Calculated properties

1. Si in place of Hf at the 180° domain wall on (010) in polar orthorhombic (Pca21) HfO2, with the tetragonal pattern reversed and the polar layers in register, which is locally Pbca, at -2% biaxial strain across the polar axis, charge 0, defect at (0, 0, 0) of the non-polar parent's cell, one defect per 52 Å² of wall, wall moving with oxygen crossing the cation plane: HSE06 on r²SCAN+rVV10 geometries (remark: not checked against measurements) activation energy for motion of an equal area of pristine domain wall 0.831 eV
2. O vacancy at the 180° domain wall on (100) in polar orthorhombic (Pca2₁) HfO2, tetragonal mode preserved across the wall, polar layers in registry, charge state +1, defect at (0.25, 0.75, 0.25) in the nonpolar parent cell, 3-fold coordinated O site, one defect per 51 Å² of wall, wall motion with O remaining inside its cation tetrahedron: LDA on r²SCAN+rVV10 geometries (remark: not checked against measurements; depends on the cell's width) activation energy for motion of an equal area of pristine domain wall 0.316 eV